Task: estimate the rev-vdW-DF2 result for Al(C2H5)Br2 on the Al/Sc-terminated (111) surface of Al3Sc (remark: this method missed its lab check; some starts fell apart, so it may be short-lived).
Answer: ΔE_ads (negative for stable adsorption) -2.05 eV and ΔE_form (ref. Al(s), HBr(g), CH4(g), H2(g)) -2.79 eV

Task: estimate the DFT-r2SCAN result for the v(O)–N(O) center in alpha-aluminum oxide in #167 (most stable configuration of each charge state) (remark: the supercell may bias an open shell's anisotropy; not checked against measurements).
Answer: slope of the defect formation energy versus biaxial strain in the (001) plane (tensile positive) for charge state 0 -59 meV/%, rate of change of the formation energy with uniaxial-stress tensile strain along [100], q = 0, lowest value over orientations -40 meV/% and dE_f/dε for uniaxial stress ∥ [100] (ε > 0 in tension, q = 0, max. over orientations) 6 meV/%

Task: estimate the optB88-vdW//rev-vdW-DF2 result for the NH adsorbate on W(110) (remark: the same calculation in rev-vdW-DF2 missed its lab check).
Answer: formation energy with NH3(g) and H2(g) as reference states -1.60 eV

Q: What does r²SCAN+rVV10 give for a C atom (bonded to 2 C and O, and to Si of the surface) of intact adsorbed acetylacetone (enol) on clean C54-TiSi2(001) (0.64 nm⁻² coverage) (remark: the thin slab distorts; the surface is metastable, as it has a lower form)?
A: The shortest C–C bond is 1.49 Å, the maximum bond distance r_max(C–C) is 1.52 Å, the C-O bond distance is 1.54 Å, the distance from adsorbate C to the bonded surface Si atom is 2.00 Å and the height h above the top non-H atom of the adsorbate-free slab is 2.1 Å.

Task: estimate the r²SCAN+rVV10 result for the reaction PH2* → PH* + H* (decomposition of an adsorbed fragment; the group's H moves to a surface Si atom that is two bonds from its site, and its P atom bonds to a surface Si atom that is two bonds from its site) at the two atoms of one dimer (Si-PH2 and Si-H) on otherwise clean Si(001)-2×1, strained by −3.0% in its plane (2.22 nm² cell) (remark: this method missed its lab check on barriers; a bare dimer is flat rather than buckled in some state).
Answer: activation energy E_a 0.86 eV and E_a,rev 1.27 eV

Q: What does harmonic transition-state theory on rev-vdW-DF2 give for splitting of CH2CH* into co-products CH2* and CH* on the (321) face of molybdenum (remark: this method missed its lab check on barriers; the barrier may be too low, as DFT didn't follow the whole path)?
A: The log10 k_f(200 °C) in s⁻¹ is 5.5, the log10 k_f(300 °C) in s⁻¹ is 6.9, the log10 k_f(400 °C) in s⁻¹ is 8.0 and the log₁₀(k_−1/s⁻¹), reverse step, per site with θ = 1 for each reacting adsorbate, T = 300 °C is 4.4.

Task: estimate the PBEsol on rescaled r²SCAN geometries result for cleavage along a (111) plane decorated with H interstitials in copper in #225 (H coverage 6.03 atoms nm⁻² or 1 per 3 primitive 1×1 cells, no net cell charge, cleavage through a 2.06 Å interlayer gap) (remark: not checked against measurements).
Answer: relaxed cleavage energy (sum over both faces) 2.65 J/m²

Task: estimate the rev-vdW-DF2//r²SCAN+rVV10 result for the reaction Ga(CH3)2* + F* + CH4(g) → Ga(CH3)3* + HF(g) at a top Ga atom (originally bonded to 5 F) on amorphous GaF3 (periodic surface cell, 1.39 nm² in area) (remark: not checked against measurements; a state may be metastable; one site of one small amorphous model).
Answer: reaction energy of the ligand's uptake 1.33 eV

Task: estimate the r²SCAN+rVV10//rev-vdW-DF2 result for the surface reaction CH3Cl(a) → CH3(a) + Cl(a) on the Si termination of hexagonal MoSi2(10-11) (remark: not checked against measurements).
Answer: reaction energy relative to isolated adsorbed species, without coadsorbate interactions -2.15 eV

Task: estimate the DFT-PBEsol result for TiO2 in the rutile structure with Ti partially replaced by Zn and Ta (1 and 2, respectively, in 8 formula units) (stress-free orthorhombic cell (Imm2), most stable ordering examined, axes of the rutile prototype with a ≤ b) (remark: not checked against measurements).
Answer: lattice parameter a 4.651 Å, length of lattice vector b 4.651 Å, cell length c 2.983 Å, formula-unit volume 32.27 Å³ and largest deviation of α, β or γ from 90° 0.3 deg

Task: estimate the PBE0-D3(BJ)//ωB97X-D3(BJ) result for gaseous BaH (name: barium monohydride) (remark: not checked against measurements).
Answer: vertical IP 4.82 eV, adiabatic IE 4.79 eV, EA_v 0.69 eV, adiabatic electron affinity EA_ad 0.71 eV and vertical detachment energy of the anion 0.74 eV

Task: estimate the RPBE ΔSCF on r²SCAN+rVV10 geometries result for an F atom (in FN; bonded to N) of reacted NF3 (split into FN (on Ir) and 2 × F (on Ir)) on uncovered (111) face of iridium (0.98 nm⁻² coverage) (remark: not checked against measurements; other products may be lower).
Answer: ΔE_B(F 1s) relative to N-bonded F in NF3 gas with the surface's pre-adsorption work function added -5.17 eV